DFT results

optB88-vdW//rev-vdW-DF2 gives the reaction Rh(EtCp)(cod)* → Rh(cyclo[CH2CH2CHCHCH2CHCHCH])(EtCp)* + H* on Rh(211) precovered with 7.9 NH per nm² (1.78 nm² cell, cod: 1,5-cyclooctadiene) (remark: the same calculation in rev-vdW-DF2 missed its lab check on clean surfaces' barriers; it binds differently on the clean surface) a ΔEa,app (covered − clean), with gas-phase reference states of 2.55 eV. RPBE//rev-vdW-DF2 predicts that the reaction MoO2(acac)2* → MoO(acac)2* + O* on Mo(110) precovered with 9.1 NH per nm² (1.75 nm² cell, acac: acetylacetonate) (remark: the layer has a lower arrangement that the search missed; the barrier may be too high, as the path starts above the reactants' lowest state; the layer rearranges into a higher form than its reference, and a lower one may exist; it binds differently on the clean surface) has a ΔEa,app (covered − clean), with gas-phase reference states of 3.89 eV. rev-vdW-DF2 gives the reaction Ir(cod)(Cp)* + O* → Ir(cyclo[CCHCHCHCH])(cod)* + OH* on Ir(111) precovered with 7.4 O per nm² (1.61 nm² cell, cod: 1,5-cyclooctadiene) (remark: this method missed its lab check on clean surfaces' barriers; a lower path, on which other bonds change too, may exist; the clean surface's cell may differ in width; the clean surface's value is doubtful) a ΔEa,app (covered − clean), with gas-phase reference states of 0.43 eV. r²SCAN+rVV10//rev-vdW-DF2 predicts that CH3OH(ad) → CH2OH(ad) + H(ad) on Cp/Ru(10-15) (Cp precoverage 1.8 × 10¹⁴ cm⁻²) (supercell area of 1.69 nm²) (remark: the same calculation in rev-vdW-DF2 missed its lab check on clean surfaces' barriers; the barrier may be too high, as the path starts above the reactants' lowest state; the clean surface's cell may differ in width) has a ΔEa,app (covered − clean), with gas-phase reference states of 0.48 eV.